[ωB97M-V//ωB97X-D3(BJ)] the gas-phase dissociative ionization e⁻ + SiCl3(O2CH) → SiCl3⁺ + O2CH + 2 e⁻ (remark: not checked against measurements): thermochemical threshold at 0 K = 12.87 eV
[r²SCAN ΔSCF on r²SCAN+rVV10 geometries] bare AlN(101̄0) surface, surface Al atom (bonded to 3 N, and to N of the adsorbate; 0.1 Å below the adsorbate-free surface's top heavy atom) beside reacted SiMe3(NMe2) (split into C4H12NSi (on Al and N) and CH3 (on Al)), at a coverage of 1.08/nm² (remark: its lab check passed, but had no case like this; its calibration, in a metal, may not carry over; other products may be lower): Al 2p3/2 binding energy (referenced to the vacuum level of the adsorbate-free surface, calibrated to one measured line) = 77.63 eV
[HSE06] ScAl₇N₈ [Cm], Moᵢ, ordered compound, μi set to the pure elements (remark: a lower state may be missing; an unsure finite-size correction; a hybrid suits this metal reservoir poorly; not checked against measurements): charge-state +5 formation energy (EF at the VB maximum) = -2.26 eV
[HSE06 + Boltzmann transport with a constant relaxation time] TiP₂ [Pnma], r2SCAN-optimized geometry with lattice parameters b < a < c (remark: the same calculation in r2SCAN missed its lab check on Hall coefficients for a constant mean free path; so anisotropic that a polycrystal's value can lie far from the mean): ordinary low-field Hall coefficient RH for B ∥ a at 295 K (negative for electrons) = 9.10 ×10⁻¹⁰ m³/C, ordinary low-field Hall coefficient RH for B ∥ b at 295 K (negative for electrons) = -24.5 ×10⁻¹⁰ m³/C, ordinary Hall coefficient R0 in the low-field limit (T = 295 K, H ∥ c, negative for electrons) = -12.4 ×10⁻¹⁰ m³/C, directional mean of the ordinary Hall coefficient for ωcτ ≪ 1 at 295 K (RH < 0 for electrons) = -9.26 ×10⁻¹⁰ m³/C
[r2SCAN] GaAs, Zn_Ga, in the q = -1 charge state: avg. Bader charge (4 As sites, 2.4 Å from defect center) = -0.68 e, avg. Bader charge (12 Ga sites, 4.0 Å from defect center) = 0.66 e
[r²SCAN+rVV10] Si(110) with H termination away from the reaction site, reaction Si2H5* → SiH* + SiH4(g) (elimination from an adsorbed fragment; the group's SiH3 leaves with one of its own H atoms) at two bonded surface atoms (Si-Si2H5 and Si-H), in-plane supercell area 1.25 nm²: difference in zero-point energy between the separated products and the reactant state (products minus reactant) = -0.07 eV
[r²SCAN+rVV10] a 5-atom Au cluster on Mo(110), unreacted with the surface (remark: this method missed its lab check): energy of the heaped or upright form less the flat-lying form = 0.91 eV
[ωB97M-V//ωB97X-D3(BJ)] gaseous NbOF2, name: difluorooxoniobium: cation relaxation energy (E_relaxed − E_neutral geometry) = -0.38 eV, anion relaxation energy (E_relaxed − E_neutral geometry) = -0.11 eV